ordered Sc0.5Al0.5N in I4_1/amd (-4.5% biaxial strain in the (110) plane, other dimensions held) was studied in DFT (PBEsol), where its E_strained − E_unstrained equals 85.41 meV atom⁻¹ and its average of the two in-plane principal stresses (tension taken as positive) equals -33.75 GPa.
Within MACE-MPA-0+D3(BJ) (machine-learned potential), ZrS2 in R-3m (+2% biaxial strain in the (0001) plane) is found to have an E_strained − E_unstrained of 8.871 meV atom⁻¹ and an average of the two in-plane principal stresses (tension taken as positive) of 3.006 GPa.
Within rSCAN, MgO (+2.25% uniaxial strain along [111]) is found to have an E_strained − E_unstrained of 5.084 meV atom⁻¹ and a uniaxial stress (tension positive) of 7.976 GPa.
PtAg3 in Pm-3m (-1% uniaxial strain along [001]) was studied in EAM (force field), where its E_strained − E_unstrained equals 0.363 meV atom⁻¹ and its uniaxial stress (tension positive) equals -0.730 GPa.
Within DFT-LDA, CdTe (+1.5% shear strain between [110] and [001]) is found to have an E_strained − E_unstrained of 0.510 meV atom⁻¹ and a shear stress σs of 0.333 GPa.
Within r²SCAN+rVV10, trigonal GeSb4Te7 (+2.4% uniaxial strain along [1-100]) is found to have an E_strained − E_unstrained of 3.455 meV atom⁻¹ and a uniaxial stress (tension positive) of 1.467 GPa.
Within GFN1-xTB (tight binding), Pt (+2% uniaxial strain along [001]) is found to have an E_strained − E_unstrained of 0.688 meV atom⁻¹ and a uniaxial stress (tension positive) of 0.718 GPa.
Within r2SCAN meta-GGA, K3P in P6_3/mmc (+1.2% biaxial strain in the (0001) plane) is found to have an E_strained − E_unstrained of 1.166 meV atom⁻¹ and an average of the two in-plane principal stresses (tension taken as positive) of 0.473 GPa.
Ba3Sr4O7 in Immm (-2.4% uniaxial strain along [001]) was studied in DFT (PBEsol), where its E_strained − E_unstrained equals 3.972 meV atom⁻¹ and its uniaxial stress (tension positive) equals -2.878 GPa.
Within DFT (PBEsol), ZnInAlS4 in I-4 (-1.5% biaxial strain in the (100) plane) is found to have an E_strained − E_unstrained of 1.993 meV atom⁻¹ and an average of the two in-plane principal stresses (tension taken as positive) of -0.990 GPa.
Within Tersoff (force field), wurtzite SiC (+3.6% shear strain between [11-20] and [1-100]) is found to have an E_strained − E_unstrained of 8.692 meV atom⁻¹ and a shear stress σs of 7.652 GPa.
Within r²SCAN+D3(BJ), TiSnPtS6 in P3m1 (+1.8% shear strain between [1-100] and [11-20]) is found to have an E_strained − E_unstrained of 1.246 meV atom⁻¹ and a shear stress σs of 1.085 GPa.
Within DFT (PBEsol), wolframite-type ScTaO4 in P2/c (+1.5% biaxial strain in the (010) plane, other dimensions held) is found to have an E_strained − E_unstrained of 7.086 meV atom⁻¹ and an average of the two in-plane principal stresses (tension taken as positive) of 6.369 GPa.
InGaZnO4 in R3m (+2% biaxial strain in the (0001) plane, other dimensions held) was studied in optPBE-vdW, where its E_strained − E_unstrained equals 9.626 meV atom⁻¹ and its average of the two in-plane principal stresses (tension taken as positive) equals 6.327 GPa.
Within r2SCAN meta-GGA, B1 AlN (+2.4% shear strain between [110] and [001]) is found to have an E_strained − E_unstrained of 5.011 meV atom⁻¹ and a shear stress σs of 8.149 GPa.
MgSnO3 in P21/m (-3% biaxial strain in the (001) plane) was studied in optB88-vdW, where its E_strained − E_unstrained equals 11.82 meV atom⁻¹ and its average of the two in-plane principal stresses (tension taken as positive) equals -4.430 GPa.
Within DFT (PBEsol), Sr2MgSb2 in Cmc2_1 (-2.4% uniaxial strain along [001], other dimensions held) is found to have an E_strained − E_unstrained of 2.004 meV atom⁻¹ and a uniaxial stress (tension positive) of -0.805 GPa.
Within MACE-MPA-0 (machine-learned potential), BeHg2ZnTe4 in R3m (-1.2% biaxial strain in the (10-10) plane) is found to have an E_strained − E_unstrained of 2.073 meV atom⁻¹ and an average of the two in-plane principal stresses (tension taken as positive) of -0.893 GPa.
Within CHGNet 0.3.0 (machine-learned potential), YNi2B2C in I4/mmm (+2.4% biaxial strain in the (100) plane, other dimensions held) is found to have an E_strained − E_unstrained of 10.90 meV atom⁻¹ and an average of the two in-plane principal stresses (tension taken as positive) of 6.907 GPa.
ordered AlP0.25As0.25Sb0.5 in R3m (+3.6% shear strain between [1-100] and [11-20]) was studied in r²SCAN+rVV10, where its E_strained − E_unstrained equals 4.228 meV atom⁻¹ and its shear stress σs equals 1.492 GPa.
Ti2GaGe3 in Amm2 (+2.4% biaxial strain in the (001) plane, other dimensions held) was studied in HSEsol, where its E_strained − E_unstrained equals 19.02 meV atom⁻¹ and its average of the two in-plane principal stresses (tension taken as positive) equals 7.782 GPa.
TeO2 in C2 (+1.5% biaxial strain in the (100) plane) was studied in PET-OMAD-S+D3(BJ) (machine-learned potential) (remark: doubtful: it relaxed to a cell whose proportions differ from the given one's by over 8%), where its E_strained − E_unstrained equals 1.571 meV atom⁻¹ and its average of the two in-plane principal stresses (tension taken as positive) equals 1.177 GPa.
CaSnS2 in P4/mmm (+1.5% biaxial strain in the (001) plane) was studied in DFT-LDA, where its E_strained − E_unstrained equals 5.125 meV atom⁻¹ and its average of the two in-plane principal stresses (tension taken as positive) equals 2.330 GPa.
Within MACE-MPA-0+D3(BJ) (machine-learned potential), AgMn2InTe4 in I-42m (+0.75% biaxial strain in the (001) plane) is found to have an E_strained − E_unstrained of 0.340 meV atom⁻¹ and an average of the two in-plane principal stresses (tension taken as positive) of 0.221 GPa.